Simulation summary

crystal	case	functional	remark	result
a-SiO₂ (4.1 F/nm²)	etch step (*O)2SiF2 + CHF3(g) → (*O)SiF3 + *OCHF2 (CHF3 breaking the Si-O back bond), Si site with initial bond lengths Si-F 1.56, 1.58 Å and Si-O 1.60, 1.61 Å, breaking the 1.61 Å bond, 1.45 nm² cell	HSE06-D3(BJ)//r2SCAN+rVV10 with a ωB97M-V cluster correction	r2SCAN+rVV10 missed its lab check on barriers; one patch of a glass that a learned potential made; one site of one small amorphous model; the surface is metastable, as it has a lower form	E(TS) − E(adsorbed reactants) 2.65 eV; E(TS) − E(separated reactants) 2.38 eV; reverse activation energy 2.49 eV; Ea,overall (largest value of later-state energy minus earlier-state energy) 2.65 eV
(2×1)-reconstructed Si(100) carrying one Br on every dimer atom	etch step (*Si)2SiBr2 + HBr(g) → (*Si)SiBr3 + *SiH (HBr breaking the Si-Si back bond; once the site has reacted with 1 HBr), 1.18 nm² surface cell	HSE06-D3(BJ)//r2SCAN+rVV10	r2SCAN+rVV10 missed its lab check on barriers; a lower path may exist; includes the strain of a crowded layer	forward activation barrier starting from the adsorbed reactant 1.90 eV; energy of the transition state relative to the isolated reactants 1.62 eV; reverse activation energy 1.88 eV; overall barrier height, max(Ej − Ei) for state j after state i 1.90 eV
Si(001)-(2×1):H surface with SB steps of the rebonded type, bare only at the reaction site	reaction AsH3(g) → AsH2* + H* (dissociative adsorption; AsH2 goes to the Si atom and H to the Ge atom) at two neighbouring rebonded atoms at a step's foot (bare Si and bare Ge), 4.73 nm² surface cell	rev-vdW-DF2//r2SCAN+rVV10	r2SCAN+rVV10 missed its lab check on barriers	surface reaction barrier from the adsorbed reactant, E_act 0.08 eV; apparent activation energy (TS relative to the separated reactants) -0.87 eV; reverse activation energy 1.44 eV
amorphous Si₃N₄ with 4.3 NH₂ and 4.3 NH per 100 Å² of surface	reaction N-H* + Hf(OtBu)4 → N-Hf(OtBu)3* + tBuOH (Hf(OtBu)4 = tetrakis(tert-butoxo)hafnium) at a full inhibitor layer of butanal (bound by butanal → C4H8O*; 0.9 per nm²), 1.16 nm² supercell	optB88-vdW//r2SCAN+rVV10	not checked against measurements; an unconfirmed saddle; crowded by its periodic images; its edge-sharing tetrahedra may be unusually reactive; one patch of a glass that a learned potential made; the slab has a lower form	ETS − EIS, with the adsorbed state as initial state (IS) 0.76 eV